{"compound": "ordered Cd0.5Hg0.5S0.25Te0.75", "space_group": "R3m", "system": "(11-20) facet, film thickness 11.2 Å", "method": "HSEsol", "computed lowest direct bandgap [eV]": 1.266}
{"compound": "Co7Ni2", "space_group": "P-31m", "system": "neutral point defect Vac(Co) (next to 6 Co and 6 Ni), 27-atom simulation cell", "method": "PBEsol+DMFT", "largest long-lived d-shell local moment in the paramagnetic state [Bohr magnetons]": 0.953, "instantaneous d-shell moment (maximum over sites) [Bohr magnetons]": 1.675}
{"compound": "BaZrP2", "space_group": "R-3m", "system": "(11-20) facet, film thickness 9.8 Å", "method": "r2SCAN+SOC", "remark": "doubtful: it includes the strain energy of another functional's geometry", "γ_surf [J/m2]": 0.90}
{"compound": "Ni2CuAl", "space_group": "Pmmm", "system": "(110) facet, film thickness 8.2 Å", "method": "HSE12s", "work function Φ [eV]": 4.80}
{"compound": "ordered Ga0.5Al0.5P0.75As0.25", "space_group": "P3m1", "system": "(11-20) facet, film thickness 5.8 Å", "method": "r2SCAN+D4", "E_vac − E_VBM [eV]": 5.85}
{"compound": "ordered Mg0.125Hg0.125Zn0.75Se0.125S0.125Te0.75", "space_group": "Cm", "method": "HSE06", "computed band gap [eV]": 1.55}
{"compound": "Hf2Zn3In", "space_group": "Fmmm", "system": "neutral Hf vacancy (next to 2 Hf, 2 In and 10 Zn), 36-atom cell, from the pure elements", "method": "PET-OMAD-S (machine-learned potential)", "defect formation energy [eV]": 1.93}
{"compound": "Y3Co2Sn3", "space_group": "C2/m", "method": "MACE-MPA-0 (machine-learned potential)", "bulk modulus B0 [GPa]": 73}
{"compound": "BaH2Cu3V2O10", "space_group": "C2/m", "system": "P substituting for O (site 1 of 4), 1 in 20", "method": "r2SCAN0", "remark": "not the ground state; doubtful", "computed largest energy gap near the Fermi level [eV]": 2.373, "computed highest occupied to lowest unoccupied eigenvalue gap [eV]": 2.373, "cell spin magnetic moment [Bohr magnetons]": 3, "largest on-site spin moment [Bohr magnetons]": 0.802}
{"compound": "Ca3ZnO4", "space_group": "Cmmm", "system": "neutral Zn vacancy, 32-atom cell", "method": "vdW-DF-C09", "computed largest energy gap near the Fermi level [eV]": 3.078, "computed highest occupied to lowest unoccupied eigenvalue gap [eV]": 0.000}
{"compound": "In2Al2N3P", "space_group": "Pm", "system": "neutral point defect Vac(P), 32-atom supercell, referenced to the pure elements", "method": "PBEsol", "defect formation energy [eV]": -1.04}
{"compound": "Cs2SnCl2At2", "space_group": "I4/mmm", "system": "(100) facet, film thickness 5.6 Å", "method": "r²SCAN", "electron affinity (EA) [eV]": 2.29}
{"compound": "IrNiSe4", "space_group": "C2/m", "method": "PBEsol+DMFT", "largest long-lived d-shell local moment in the paramagnetic state [Bohr magnetons]": 0.053, "instantaneous d-shell moment (maximum over sites) [Bohr magnetons]": 1.082, "quasiparticle mass renormalisation": 1.053}
{"compound": "MgScAu2Si2", "space_group": "P-6m2", "method": "HSE06", "DOS within ~0.2 eV of EF [states/eV per atom]": 0.263}
{"compound": "Y8CTe3S3", "space_group": "R-3m", "system": "neutral Y vacancy (5-fold site), 30-atom cell", "method": "r²SCAN", "DOS within ~0.4 eV of EF [states/eV per atom]": 0.445}
{"compound": "A15 Nb3Si", "space_group": "Pm-3n", "method": "TASK", "DOS within ~0.4 eV of EF [states/eV per atom]": 0.979}
{"compound": "Ba6PdN", "space_group": "C2/m", "method": "HSE06", "formation energy [eV per atom]": -0.30}
{"compound": "YIr4Ga6", "system": "(001) film, about 9 Å thick (on the ordered crystal's own axes)", "method": "HSE06", "computed band gap [eV]": 0.00}
{"compound": "ordered Mo0.5W0.5Te2", "space_group": "Pmn2_1", "method": "r2SCAN+SOC", "DOS within ~0.4 eV of EF [states/eV per atom]": 0.255}
{"compound": "HfRu2Ge", "space_group": "Fm-3m", "system": "(110) facet, film thickness 4.4 Å", "method": "BLYP", "work function Φ [eV]": 3.58}
{"compound": "MnPdNiAu", "space_group": "I-4m2", "method": "r²SCAN", "remark": "doubtful", "DOS within ~0.4 eV of EF [states/eV per atom]": 0.728, "largest on-site spin moment [Bohr magnetons]": 4.160}
{"compound": "Ru2Ir2Co3", "space_group": "Cm", "method": "PET-OMat-S (machine-learned potential)", "average volume per atom [A^3/atom]": 13.0}
{"compound": "Sc6Se5S", "space_group": "C2/m", "system": "neutral point defect S(i), 36-atom supercell, referenced to the pure elements", "method": "vdW-DF2", "remark": "doubtful: it includes the strain energy of another functional's geometry", "defect formation energy [eV]": 2.57}
{"compound": "Zr2Co12GaSi6", "space_group": "P1", "system": "intermediate pair", "method": "r2SCAN+SOC", "remark": "doubtful: it includes the strain energy of another functional's geometry", "pair interaction energy (negative = attractive) [eV]": 0.748}